Formula & Functional & Remark & log10 k$_{fwd}$ (s⁻¹) at 200 °C & log10 k$_{fwd}$ (s⁻¹) at 300 °C & log10 k$_{fwd}$ (s⁻¹) at 400 °C & log10 of the site-normalized backward rate constant in s⁻¹ at unit coverages, 300 °C \\
\hline
CHCHCHCCH_ad → CHCHCHC_ad + CH_ad on NiSi(010) (Ni/Si-term., b < a < c) & harmonic transition-state theory on optB88-vdW//rev-vdW-DF2 & the same calculation in rev-vdW-DF2 missed its lab check on barriers; the surface itself rearranges & -1.9 & 0.6 & 2.4 & -3.4 \\
the reaction SiBr2I* → SiBrI* + Br* on Si-terminated TiSi(210) (axes b < c < a) & harmonic transition-state theory on optB88-vdW//rev-vdW-DF2 & the same calculation in rev-vdW-DF2 missed its lab check on barriers; the saddle is mainly another motion than the bond's breaking & 11.9 & 12.0 & 12.1 & 9.4 \\